{"formula": "trigonal AlC₂N₂Nb₃", "sg": "P3m1", "case": "neutral C vacancy (V_C) (site 1 of 2), relative to the pure elements, supercell of 32 atoms", "xc": "r2SCAN meta-GGA", "ΔEf [eV]": 0.76}
{"formula": "monoclinic ordered Ga₀.₂₅Al₀.₇₅P₀.₅Sb₀.₅", "sg": "Cm", "case": "Ge dopant on a P site (Ge_P) (next to 2 Al and 2 Ga), substituted fraction x = 1/12", "xc": "r2SCAN meta-GGA", "unit-cell parameter a [Å]": 13.65, "lattice constant b [Å]": 4.074, "lattice parameter c [Å]": 7.190, "average bond length at the dopant site (4 nearest neighbors) [Å]": 2.436, "per-atom volume change ΔV/V0 [%]": 0.456}
{"formula": "rhombohedral Ga₂N₃Ti₅", "sg": "R3̄m", "case": "Hf dopant on a Ti site (Hf_Ti) (site 1 of 3), with 6.67% hafnium", "xc": "r2SCAN meta-GGA", "electronic DOS in a window of about ±0.4 eV centered on the Fermi energy [states/eV per atom]": 0.446}
{"formula": "monoclinic Ba₂Ir₂OS₃", "sg": "Pm", "xc": "HSE06 hybrid DFT", "electronic DOS in a window of about ±0.4 eV centered on the Fermi energy [states/eV per atom]": 0.318}